With r2SCAN+rVV10, we obtain for O2Rb9 (P21/m, no. 11) an O 2p PDOS at EF (states/eV/O atom) of 0.071.